Calculated properties

Crystal & Symmetry & Case & Functional & Remark & Result \\
\hline
Ti5Mo3 & P4/mmm & (110) surface, 11.2 Å film & HSE06 & - & density of states within about 0.2 eV of the Fermi level 0.919 states/eV per atom \\
tetragonal CaPdPtGe$_{2}$ & I$\bar{4}$m2 & cobalt on the palladium site (Co$_{Pd}$), 1-in-5 replacement & r2SCAN & - & density of states within about 0.4 eV of the Fermi level 0.470 states/eV per atom; spin polarisation near the Fermi level -0.41 %; net spin moment of the cell 1.598 μB; largest spin moment on one atom 1.471 μB \\
Ta7V6 & R-3m & - & r2SCAN & - & formation energy -0.06 eV/atom \\
LaRhAl11 & P-1 & neutral Al vacancy (next to 12 Al, 1 La and 1 Rh), 26-atom cell, from the pure elements & r2SCAN & - & formation energy 0.88 eV \\
tetragonal Nb$_{2}$MoRu$_{9}$ & P4/mmm & neutral molybdenum vacancy (V$_{Mo}$), 48-atom supercell, elemental reference states & r2SCAN & - & formation energy 3.44 eV \\
hexagonal Nb$_{3}$Te$_{4}$ & P6$_{3}$/m & - & r2SCAN & - & density of states within about 0.4 eV of the Fermi level 0.417 states/eV per atom \\
rhombohedral AlB$_{3}$N$_{4}$ & R3m & (11$\bar{2}$0) slab, 6.7 Å slab & HSE06 & - & surface energy 1.46 J/m2 \\
eta-Ti$_{3}$N$_{2}$ & R$\bar{3}$m & (11$\bar{2}$0) slab, 8.9 Å slab & rMS-RPBEl & doubtful: it includes the strain energy of another functional's geometry & surface energy 2.66 J/m2 \\
monoclinic ScTaO$_{4}$ & P2/m & sheet, 2 layers thick & TASK & - & ionization energy 8.34 eV \\
La2CuZn4Al3 & P-4m2 & - & r2SCAN & - & density of states within about 0.4 eV of the Fermi level 0.455 states/eV per atom \\
tetragonal W$_{2}$Si & I4/mcm & gallium on the silicon site (Ga$_{Si}$), 1-in-8 replacement & AM05 & doubtful: it includes the strain energy of another functional's geometry & substitution energy 1.40 eV \\
cubic ordered FrCl$_{0.25}$Br$_{0.75}$ & Pm$\bar{3}$m & neutral bromine vacancy (V$_{Br}$), 32 atoms/cell & r2SCAN & - & net spin moment of the cell 1 μB; largest spin moment on one atom 0.024 μB \\
monoclinic HfZr$_{2}$NbS$_{8}$ & C2/m & sheet, 1-layer-thick film & MS1 & doubtful: it includes the strain energy of another functional's geometry & formation energy -1.45 eV/atom \\
monoclinic Ca$_{2}$Co$_{3}$O$_{8}$ & C2/m & chlorine on the oxygen site (Cl$_{O}$) (site 1 of 3), 1-in-16 replacement & HSE12s & doubtful: the cells may be in different spin or electronic states, so their differences needn't come from the stated change & density of states within about 0.4 eV of the Fermi level 0.000 states/eV per atom; largest spin moment on one atom 1.181 μB \\
Ca4PdAu2Ag & R-3m & (11-20) surface, 10.1 Å film & PBEsol & - & surface energy 0.68 J/m2 \\
tetragonal ZrTi$_{2}$Nb$_{2}$N$_{5}$ & I4mm & - & HSE06 & - & density of states within about 0.4 eV of the Fermi level 0.320 states/eV per atom \\
tetragonal PtNi$_{2}$ & I4$_{1}$/amd & - & PBEsol & - & net magnetic moment 0.55 μB/atom \\
monoclinic Bi$_{2}$Sb$_{4}$SeTe$_{8}$ & C2/m & - & r2SCAN+D3(BJ) & - & hole mass (harmonic mean over directions) 0.117 m_e \\
PbFCl-type YSF & - & (100) slab, 9.3 Å slab & r2SCAN+D3(BJ)+SOC & - & electron affinity 3.30 eV \\
W & Pm-3n & La substituting for W (12-fold site), 12.5% La & HISS & - & density of states within about 0.4 eV of the Fermi level 0.633 states/eV per atom \\
barite-type BaCrO$_{4}$ & - & vanadium on the chromium site, 1-in-8 replacement & HSE06 & - & lattice constant a 9.111 Å; lattice constant b 5.624 Å; lattice constant c 7.367 Å; mean distance from the doped site to its 4 nearest neighbours 1.704 Å; change in volume per atom 0.815 % \\
Sr2PdAl & R3m & (11-20) surface, 8.7 Å film & SG4 & doubtful & density of states within about 0.2 eV of the Fermi level 0.946 states/eV per atom \\
tetragonal IrAl$_{3}$ & P4$_{2}$/mnm & iron on the iridium site (Fe$_{Ir}$), 1-in-8 replacement & r2SCAN+rVV10 & - & substitution energy 1.55 eV \\
rhombohedral K$_{4}$BeP$_{2}$ & R$\bar{3}$m & (11$\bar{2}$0) slab, 13.8 Å slab & r2SCAN+D3(BJ)-ATM & - & ionization energy 2.74 eV \\
ordered In$_{0.5}$Ga$_{0.5}$S$_{0.5}$Te$_{0.5}$ & - & tin on the gallium site (Sn$_{Ga}$) in a sheet, 1-in-9 replacement & r2SCAN+rVV10 & - & calculated widest gap near the Fermi level 0.694 eV; calculated gap between filled and empty levels 0.000 eV \\
tetragonal Ni$_{2}$CuIn & I$\bar{4}$m2 & (100) slab, 9.3 Å slab & HSE06 & - & density of states within about 0.2 eV of the Fermi level 0.399 states/eV per atom \\
inverse Heusler Fe2CoSi & F-43m & (110) surface, 7.8 Å film & r2SCAN+rVV10 & - & work function 4.87 eV \\
Rh2Zn & I4/mmm & (001) surface, 10.9 Å film & PET-OMAD-S (machine-learned potential) & - & surface energy 2.77 J/m2 \\
monoclinic PdAuSn$_{6}$Sb$_{2}$ & C2 & - & PET-MAD-S 1.6 (machine-learned potential) & without LO-TO splitting & highest zone-center phonon frequency 148 cm-1 \\
CaSc4Zn5 & P4/mmm & - & PET-OMat-S (machine-learned potential) & without LO-TO splitting & highest zone-center phonon frequency 206 cm-1 \\
tetragonal U$_{2}$Ir$_{2}$Sn & P4/mbm & - & rVV10 & doubtful & formation energy -0.57 eV/atom \\
wolframite-type MgMoO$_{4}$ & - & (010) slab, 5.7 Å slab & PBEsol & - & electron affinity 3.84 eV \\